{"compound": "olivine Mg2SiO4", "system": "Li-on-Mg substitution, crystallographic site 4a located at 0, 0, 0", "method": "r2SCAN with HSE06 band edges", "remark": "further charges may be stable", "unpaired-spin count for q = 0": 1, "unpaired-spin count for q = -1": 0.00}
{"compound": "Ca6HfO8", "space_group": "Fm-3m", "system": "F on O's site, site 24e at 0.22 0 0", "method": "r2SCAN with HSE06 band edges", "remark": "further charges may be stable", "unpaired-spin count for q = +1": 0.00, "unpaired-spin count for q = 0": 1}
{"compound": "sillenite Bi12SiO20", "system": "Eu-on-Bi substitution", "method": "r2SCAN with HSE06 band edges", "unpaired-spin count for q = 0": 6, "unpaired-spin count for q = -1": 7}
{"compound": "pucherite (BiVO4)", "system": "interstitial H", "method": "r2SCAN with HSE06 band edges", "unpaired-spin count for q = +1": 0.00, "unpaired-spin count for q = 0": 1}
{"compound": "CaTi2O5", "space_group": "Pbam, No. 55", "system": "La-on-Ca substitution", "method": "r2SCAN with HSE06 band edges", "remark": "further charges may be stable; Its formation energy is below zero at every Fermi level, so either the crystal takes up this defect in bulk, or a competing phase that would limit it isn't listed", "unpaired-spin count for q = +1": 0.00, "unpaired-spin count for q = 0": 1}
{"compound": "ordered SrSe0.75S0.25", "space_group": "P4/mmm, No. 123", "system": "interstitial S", "method": "r2SCAN+rVV10 with HSE06 band edges", "unpaired-spin count for q = +1": 1, "unpaired-spin count for q = 0": 0.00, "unpaired-spin count for q = -2": 0.00}
{"compound": "ullmannite-type IrSbSe", "space_group": "P2_13, No. 198", "system": "N-on-Se substitution", "method": "r2SCAN with HSE06 band edges", "unpaired-spin count for q = +3": 0.00, "unpaired-spin count for q = +1": 0.00, "unpaired-spin count for q = 0": 1, "unpaired-spin count for q = -1": 0.00}
{"compound": "La4Zr3O12", "space_group": "P1, No. 1", "system": "O vacancy, crystallographic site 1a located at 0.66, 0.49, 0.18", "method": "r2SCAN with HSE06 band edges", "unpaired-spin count for q = +2": 0.00, "unpaired-spin count for q = +1": 1, "unpaired-spin count for q = 0": 0.00, "unpaired-spin count for q = -1": 1, "unpaired-spin count for q = -2": 0.00}
{"compound": "SnNb2O6", "space_group": "C2/c", "system": "Sn on Nb's site", "method": "r2SCAN with HSE06 band edges", "remark": "further charges may be stable", "unpaired-spin count for q = 0": 1, "unpaired-spin count for q = -1": 0.00}
{"compound": "C28H20Br2HgN8O2", "space_group": "P-1, No. 2", "system": "H vacancy, lattice site 2i, frac. coords [0.21, 0.16, 0.21]", "method": "r2SCAN+rVV10 with HSE06 band edges", "unpaired-spin count for q = +1": 0.00, "unpaired-spin count for q = 0": 1, "unpaired-spin count for q = -1": 0.00}
{"compound": "perovskite CaSnO3", "system": "O vacancy, 8d: 0.2, 0.55, 0.7", "method": "r2SCAN with HSE06 band edges", "unpaired-spin count for q = +2": 0.00, "unpaired-spin count for q = +1": 1, "unpaired-spin count for q = 0": 0.00}
{"compound": "cubic La2O3", "space_group": "Ia-3", "system": "interstitial O", "method": "r2SCAN with HSE06 band edges", "unpaired-spin count for q = +2": 0.00, "unpaired-spin count for q = +1": 1, "unpaired-spin count for q = 0": 0.00, "unpaired-spin count for q = -2": 0.00}
{"compound": "Ba2Zr7O16", "space_group": "R-3, No. 148", "system": "interstitial Ba", "method": "r2SCAN with HSE06 band edges", "remark": "further charges may be stable", "unpaired-spin count for q = +2": 0.00, "unpaired-spin count for q = +1": 1}
{"compound": "In2AlAs3", "space_group": "I-4m2, No. 119", "system": "Cr-on-In substitution", "method": "r2SCAN+rVV10 with HSE06 band edges", "unpaired-spin count for q = +1": 2, "unpaired-spin count for q = 0": 3, "unpaired-spin count for q = -1": 4}
{"compound": "2H-CuScO2", "space_group": "P6_3/mmc, No. 194", "system": "Cu-on-Sc antisite defect", "method": "r2SCAN with HSE06 band edges", "remark": "further charges may be stable", "unpaired-spin count for q = 0": 2, "unpaired-spin count for q = -1": 1, "unpaired-spin count for q = -2": 0.00, "unpaired-spin count for q = -4": 0.00}
{"compound": "Sr2TaN3", "space_group": "Cmc21", "system": "N vacancy, site 8b at 0.14 0.2 0.53", "method": "r2SCAN with HSE06 band edges", "remark": "further charges may be stable", "unpaired-spin count for q = +2": 1, "unpaired-spin count for q = +1": 0.00, "unpaired-spin count for q = 0": 1}